DFT results

calcium silver chloride (Ca2Ag3Cl8) (#12); r2SCAN+rVV10; me* (DOS) 11 m_e; effective conduction band density of states (300 K) 8.6e+20 per cm³; energy of the next same-spin conduction band above the lowest conduction band 3.62 eV; effective mass (holes) 11 m_e; m*_DOS,h 15 m_e; valence-band effective DOS at room temperature 1.4e+21 per cm³
GdNbO4 (gadolinium orthoniobate) (#13); r2SCAN; me* (DOS) 3.6 m_e; effective conduction band density of states (300 K) 1.7e+20 per cm³; energy of the next same-spin conduction band above the lowest conduction band 0.11 eV; effective mass (holes) 2.2 m_e; m*_DOS,h 2.2 m_e; valence-band effective DOS at room temperature 8.1e+19 per cm³
C14H10CuN2O11Sr (#2); r2SCAN+rVV10; me* (DOS) 16 m_e; effective conduction band density of states (300 K) 1.7e+21 per cm³; energy of the next same-spin conduction band above the lowest conduction band 0.34 eV; m*_DOS,h 20 m_e; valence-band effective DOS at room temperature 2.2e+21 per cm³; energy separation to the next valence band of the same spin 0.04 eV
scandium vanadium oxide (ScVO3) (#148); r2SCAN+U; me* (DOS) 1.4 m_e; effective conduction band density of states (300 K) 3.9e+19 per cm³; energy of the next same-spin conduction band above the lowest conduction band 0.24 eV; spin splitting between the conduction band edges 0.97 eV; effective mass (holes) 6.6 m_e; m*_DOS,h 14 m_e
tetragonal dimagnesium cobalt pentahydride; r2SCAN; me* (DOS) 1.2 m_e; effective conduction band density of states (300 K) 3.3e+19 per cm³; spacing of the two lowest CBs 0.00 eV; effective mass (holes) 2.2 m_e; m*_DOS,h 2.6 m_e; valence-band effective DOS at room temperature 1.1e+20 per cm³
Ca8ZnCo3Si8O28 (P-4); r2SCAN+U; me* (DOS) 0.39 m_e; effective conduction band density of states (300 K) 6e+18 per cm³; energy of the next same-spin conduction band above the lowest conduction band 0.56 eV; spin splitting between the conduction band edges 0.02 eV; effective mass (holes) 23 m_e; m*_DOS,h 10 m_e
C14H20CoN10O8 (#2); r2SCAN+rVV10; me* (DOS) 13 m_e; effective conduction band density of states (300 K) 1.2e+21 per cm³; energy of the next same-spin conduction band above the lowest conduction band 0.63 eV; spin splitting between the conduction band edges 0.67 eV; m*_DOS,h 11 m_e; valence-band effective DOS at room temperature 9.2e+20 per cm³
C20H20N10NiO2S4 (#2); r2SCAN+rVV10; me* (DOS) 7.4 m_e; effective conduction band density of states (300 K) 5e+20 per cm³; spacing of the two lowest CBs 0.02 eV; m*_DOS,h 18 m_e; valence-band effective DOS at room temperature 1.9e+21 per cm³; VB1–VB2 splitting 0.12 eV
Ca3V2Si4O14 (#15); r2SCAN+U; me* (DOS) 7.9 m_e; effective conduction band density of states (300 K) 5.6e+20 per cm³; energy of the next same-spin conduction band above the lowest conduction band 0.00 eV; spin splitting between the conduction band edges 0.16 eV; m*_DOS,h 19 m_e; valence-band effective DOS at room temperature 2.1e+21 per cm³
gallium protactinium chloride (Ga2PaCl8) (#12); r2SCAN+rVV10; me* (DOS) 11 m_e; effective conduction band density of states (300 K) 9.7e+20 per cm³; energy of the next same-spin conduction band above the lowest conduction band 0.12 eV; spin splitting between the conduction band edges 0.45 eV; m*_DOS,h 22 m_e; valence-band effective DOS at room temperature 2.5e+21 per cm³
GdSbO4 (#14); r2SCAN; me* (DOS) 0.54 m_e; effective conduction band density of states (300 K) 9.9e+18 per cm³; energy of the next same-spin conduction band above the lowest conduction band 1.54 eV; effective mass (holes) 11 m_e; m*_DOS,h 13 m_e; valence-band effective DOS at room temperature 1.2e+21 per cm³
Rb2TaTe3 (P-1); r2SCAN+rVV10; me* (DOS) 5.4 m_e; effective conduction band density of states (300 K) 3.2e+20 per cm³; spacing of the two lowest CBs 0.01 eV; effective mass (holes) 4.9 m_e; m*_DOS,h 5.7 m_e; valence-band effective DOS at room temperature 3.4e+20 per cm³
spinel magnesium indate; r2SCAN; me* (DOS) 0.28 m_e; effective conduction band density of states (300 K) 3.7e+18 per cm³; spacing of the two lowest CBs 3.68 eV; effective mass (holes) 3.6 m_e; m*_DOS,h 9.1 m_e; valence-band effective DOS at room temperature 6.9e+20 per cm³
RbK2InBr4 (P2/m); r2SCAN+rVV10; me* (DOS) 0.68 m_e; effective conduction band density of states (300 K) 1.4e+19 per cm³; spacing of the two lowest CBs 0.75 eV; effective mass (holes) 4.3 m_e; m*_DOS,h 9.7 m_e; valence-band effective DOS at room temperature 7.5e+20 per cm³
rubidium sodium aluminum chloride (Rb2NaAlCl6) (#225); r2SCAN+rVV10; me* (DOS) 0.46 m_e; effective conduction band density of states (300 K) 7.8e+18 per cm³; spacing of the two lowest CBs 1.29 eV; effective mass (holes) 2.1 m_e; m*_DOS,h 7.8 m_e; valence-band effective DOS at room temperature 5.5e+20 per cm³
Mn9Al2Si8O24(OH)8 (#2); r2SCAN+U; me* (DOS) 0.36 m_e; effective conduction band density of states (300 K) 5.4e+18 per cm³; energy of the next same-spin conduction band above the lowest conduction band 1.17 eV; spin splitting between the conduction band edges 0.03 eV; effective mass (holes) 37 m_e; m*_DOS,h 8.5 m_e
Ba2(C2HO4)2(C2O4)·2H2O (P21/c); r2SCAN+rVV10; me* (DOS) 5.3 m_e; effective conduction band density of states (300 K) 3.1e+20 per cm³; spacing of the two lowest CBs 0.00 eV; effective mass (holes) 11 m_e; m*_DOS,h 14 m_e; valence-band effective DOS at room temperature 1.3e+21 per cm³
actinium scandium gallium oxide (Ac2ScGaO6) (#225); r2SCAN; me* (DOS) 0.76 m_e; effective conduction band density of states (300 K) 1.6e+19 per cm³; spacing of the two lowest CBs 0.00 eV; effective mass (holes) 1.2 m_e; m*_DOS,h 9.0 m_e; valence-band effective DOS at room temperature 6.8e+20 per cm³
barium lanthanum silver selenide (Ba2LaAg5Se6) (#12); r2SCAN+rVV10; me* (DOS) 1.1 m_e; effective conduction band density of states (300 K) 2.9e+19 per cm³; spacing of the two lowest CBs 0.51 eV; effective mass (holes) 0.87 m_e; m*_DOS,h 0.98 m_e; valence-band effective DOS at room temperature 2.4e+19 per cm³
LaY3(BO3)4 (#155); r2SCAN; me* (DOS) 13 m_e; effective conduction band density of states (300 K) 1.1e+21 per cm³; spacing of the two lowest CBs 0.00 eV; effective mass (holes) 2.4 m_e; m*_DOS,h 2.1 m_e; valence-band effective DOS at room temperature 7.6e+19 per cm³
TlY(BO3)2 (#148); r2SCAN; me* (DOS) 0.90 m_e; effective conduction band density of states (300 K) 2.1e+19 per cm³; spacing of the two lowest CBs 3.76 eV; effective mass (holes) 1.6 m_e; m*_DOS,h 4.1 m_e; valence-band effective DOS at room temperature 2.1e+20 per cm³
AcCoAsO6 (#5); r2SCAN+U; me* (DOS) 10 m_e; effective conduction band density of states (300 K) 7.9e+20 per cm³; energy of the next same-spin conduction band above the lowest conduction band 0.19 eV; effective mass (holes) 4.6 m_e; m*_DOS,h 4.6 m_e; valence-band effective DOS at room temperature 2.4e+20 per cm³
bismuth zinc vanadium oxide (Bi2ZnVO6) (#8); r2SCAN+U; me* (DOS) 0.38 m_e; effective conduction band density of states (300 K) 5.9e+18 per cm³; energy of the next same-spin conduction band above the lowest conduction band 0.66 eV; effective mass (holes) 6.1 m_e; m*_DOS,h 8.9 m_e; valence-band effective DOS at room temperature 6.6e+20 per cm³
KCuScCl6 (C2); r2SCAN+rVV10; me* (DOS) 4.5 m_e; effective conduction band density of states (300 K) 2.4e+20 per cm³; energy of the next same-spin conduction band above the lowest conduction band 2.58 eV; spin splitting between the conduction band edges 2.67 eV; effective mass (holes) 12 m_e; m*_DOS,h 9.5 m_e